We ran DFT (r2SCAN) on an N dangling bond with three Ga back bonds close to the interface of Al₂O₃ on (0001) Al₀.₂₅Ga₀.₇₅N (1.0 Å into the Al0.25Ga0.75N from interface 2, the N face, (000-1), of Al0.25Ga0.75N against Al2O3, total charge +1, reaction: among the atoms of N-H + H on an anion, a step that breaks N-H and O-H and forms N-H and O-H) (remark: one path at one site in one model; not checked against measurements) and found that its initial state (IS) energy with the zero set at the noninteracting neutral dangling bond, gas-phase H₂ and Al₀.₂₅Ga₀.₇₅N valence-band-edge hole is -3.36 eV and its energy of the final state with respect to the bare neutral dangling bond, a free H₂ molecule and a hole at the Al₀.₂₅Ga₀.₇₅N valence band maximum is -3.37 eV.
We ran DFT (r2SCAN) on a threefold-coordinated Si atom with one dangling bond and three N neighbours, near the interface between Si₃N₄ and the polar faces of Al₀.₂₅Ga₀.₇₅N (1.0 Å into the amorphous Si3N4 from interface 2, the N face, (000-1), of Al0.25Ga0.75N against Si3N4, total charge +1, reaction: Si-H + H on an anion → bare Si + H2) (remark: one path at one site in one model; not checked against measurements) and found that its initial state (IS) energy with the zero set at the noninteracting neutral dangling bond, gas-phase H₂ and Al₀.₂₅Ga₀.₇₅N valence-band-edge hole is -3.92 eV and its relative TS energy (reference: neutral dangling bond alone + H₂ gas + hole at Ev of Al₀.₂₅Ga₀.₇₅N) is -2.08 eV.